Computed values

crystal; system; theory; remark; Ge 3d5/2 binding energy (referenced to the vacuum level of the adsorbate-free surface, calibrated to one measured line) [eV]; ΔE_B(Ge 3d5/2) relative to the substrate line [eV]; Ge 3d5/2 BE shift from the substrate line (initial-state part only) [eV]; final-state (screening) contribution to the Ge 3d5/2 binding energy shift from the substrate line [eV]
bare Ge(100), with buckled dimers (p(2×2)); "surface Ge atom (bonded to 3 Ge, and to C of the adsorbate; 0.5 Å below the adsorbate-free surface's top heavy atom) beside intact adsorbed RuCp2, coverage 0.78 per nm²"; r²SCAN ΔSCF on r²SCAN+rVV10 geometries; "its lab check passed, but had no case like this; partly dissociated, with a bond stretched by over 18%; a 3p hole stands in for the 3d one"; 33.74; -0.06; -0.18; 0.12